Computed values

Compound & Symmetry & System & Functional & min. Ga-As distance at max. stress (neighbors defined at zero strain) [Å] & Maximum Ga–As bond length at peak stress (bonds as defined in the unstrained crystal) [Å] & min. Al-As distance at max. stress (neighbors defined at zero strain) [Å] & Maximum Al–As bond length at peak stress (bonds as defined in the unstrained crystal) [Å] \\
\hline
GaAs (gallium arsenide) & F-43m & ordered substitutional alloy with Al occupying 1/4 of the Ga sites, charge-neutral Ga3AlAs4 cell with P-43m symmetry, under [111] uniaxial tensile stress, remaining stresses zero & r2SCAN & 2.47 & 2.83 & 2.48 & 2.75 \\